compound; space group; system; functional; remark; result; experiment
Y4Li2InGa; R-3m; at the lattice parameters of Y4Ag2InGa; r²SCAN; -; "average nearest-neighbor distance 3.100 Å; avg. NN distance at the Li site (14 neighbors) 3.377 Å"; -
NbNiNO; P4/nmm; -; PBEsol; without LO-TO splitting; ω_max(Γ) 700 cm⁻¹; -
Sb3Se4; P63/m; -; r²SCAN+SOC; -; formation energy -0.07 eV/atom; -
Mg4Se2STe; I-42m; -; r²SCAN; -; calculated band-gap energy 3.09 eV; -
RbCl2; I4/mmm; biaxially strained by -1.5% in the (110) plane; AM05; -; "orientationally averaged effective hole mass (harmonic average) 1.246 m_e; energy relative to the unstrained structure 1.225 meV atom⁻¹; average in-plane normal stress (+ tensile, − compressive) -0.390 GPa"; -
GeCl3; R-3; at 3 GPa; HSE06+D3; -; (V − V0)/V0 -22.17 %; -
Zn4O3S; I-42m; -; MACE-MPA-0 (machine-learned potential); -; "isotropic shear modulus μ (Hill approximation) 30.91 GPa; isotropic Young's modulus in the Voigt–Reuss–Hill (VRH) scheme 83.79 GPa; stiffness matrix element C11 123.6 GPa; stiffness matrix element C12 87.08 GPa; stiffness matrix element C13 84.97 GPa; stiffness matrix element C33 110.1 GPa"; -
K2HgSiTe4; P4/nbm; P-42m order with 100% unlike pairs; HSE12; -; calculated band-gap energy 1.67 eV; -
Nb2Ge3; C2/m; -; N12; -; density of states N(E) averaged over approximately EF ± 0.2 eV 0.336 states/eV per atom; -
Si2GeC3; Cm; biaxially strained by -0.8% in the (100) plane; PBEsol; -; "orientationally averaged effective hole mass (harmonic average) 0.612 m_e; energy relative to the unstrained structure 2.902 meV atom⁻¹; average in-plane normal stress (+ tensile, − compressive) -4.633 GPa"; -
MgLa2FeSe6; R-3; -; r²SCAN; doubtful; formation energy -1.41 eV/atom; -
Sn3S4Se2; -; nanosheet; HSE06@PBE; -; valence band maximum below the vacuum level 6.70 eV; -
Cu2Al5; R-3m; -1.6% biaxial strain in the (0001) plane; EAM (force field); -; "energy relative to the unstrained structure 3.978 meV atom⁻¹; average in-plane normal stress (+ tensile, − compressive) -2.595 GPa"; -
β-zirconium monosilicide; Cmcm; +0.75% [100] uniaxial strain; HSE06; -; calculated band-gap energy 0.00 eV; unstrained ZrSi (phase not stated): band gap 0 eV (metallic, no gap)
Pt3Ni; P4/mmm; +0.8% uniaxial strain along [001]; vdW-DF-C09; -; "density of states N(E) averaged over approximately EF ± 0.2 eV 1.628 states/eV per atom; mean magnitude of the group velocity on the Fermi surface 3.132 10⁵ m/s; spin polarisation near the Fermi level -20.65 %; max. atomic spin moment ms 0.664 μ_B"; -
CaLaPt2Si4; Amm2; -; N12; -; volume 18.3 Å³/atom; -
GeSi4; I-4m2; -; rev-vdW-DF2; -; calculated direct gap Eg,dir 0.513 eV; -
Co3Ni; P-6m2; at p = 16 GPa; PBEsol; -; (V − V0)/V0 -5.590 %; -
LiLuNiPb; F-43m; +1.5% biaxial strain in the (001) plane; HSE06; -; "ρ 10.50 g/cm3; average nearest-neighbor distance 2.844 Å; shortest Li–neighbor distance in the first coordination shell 2.844 Å; longest center-to-vertex distance in the Li coordination polyhedron 2.844 Å; strain component in the direction normal to (001) -1.098 %"; -
Ca2AgBiTe4; P2/m; -; LDA; -; volume 29.3 Å³/atom; -
wurtz-stannite Ag2HgGeS4; -; -; CAM-B3LYP; -; calculated direct gap Eg,dir 4.068 eV; -
Fe6BP2; P-62m; spins ferromagnetic; HSE06; doubtful: it includes the strain energy of another functional's geometry; formation energy -0.14 eV/atom; -
ordered Ba0.5Sr0.5Si2; P6/mmm; -; PET-OMat-S (machine-learned potential); -; "stiffness matrix element C44 37.32 GPa; ν_VRH 0.375"; -
SrSn2Sb2; R-3m; -; MACE-MPA-0 (machine-learned potential); -; formation energy -0.40 eV/atom; -
Pb3Mg2S5; R3m; -; r²SCAN+rVV10; -; formation energy -1.04 eV/atom; -
BaNi2Zn3; Cmcm; -; r²SCAN; -; calculated band-gap energy 0.00 eV; -
FeAlGe; P42/mmc; -; PBEsol; -; lowest zone-center optical phonon frequency (negative if imaginary) 113.8 cm⁻¹; -
Ca4Hf3TiO11; Pm; -; HSE06; doubtful; calculated direct gap Eg,dir 1.203 eV; -
FrCsNaSb; P-3m1; -; r²SCAN; -; "stiffness matrix element C33 11.68 GPa; stiffness matrix element C44 7.94 GPa; ν_VRH 0.250; longitudinal acoustic velocity (polycrystalline average) 2.126 km s⁻¹; polycrystalline transverse sound velocity 1.227 km s⁻¹; Debye temperature from elastic constants 112.0 K"; -
cadmium(II) telluride; R-3m; -; LDA; -; calculated direct gap Eg,dir 0.502 eV; CdTe (cubic, F-43m): band gap 1.45 eV
GdZn2SiGe; P4/nmm; -; r²SCAN; -; "density of states N(E) averaged over approximately EF ± 0.4 eV 0.331 states/eV per atom; spin polarisation near the Fermi level -9.95 %; max. atomic spin moment ms 6.814 μ_B"; -
CsRbPtC2; P3m1; -; r²SCAN; doubtful; orientationally averaged effective hole mass (harmonic average) 0.368 m_e; -